Computed values

amorphous InGaZnO$_{4}$ (a-InGaZnO$_{4}$), Ga atom (with a share of the trapped electrons; neighbours O at 1.87, 1.90 and 1.93 Å; nearest metal Zn at 2.62 Å; 1.82 Å from the defect) at an O vacancy (charge 0; the missing O was bonded to 1 Ga and 3 Zn; nearest metals Zn at 1.7 Å, Zn at 1.8 Å, Ga at 1.8 Å, Zn at 2.6 Å and In at 3.4 Å); r²SCAN (remark: not checked against measurements; a learned potential made the glass; with the core hole its sign may differ); Ga 1s BE shift (initial state only) vs. mean Ga BE of the defect-free film 0.25 eV; initial-state chemical shift of the Ga 1s XPS binding energy from the same atom's defect-free value 0.15 eV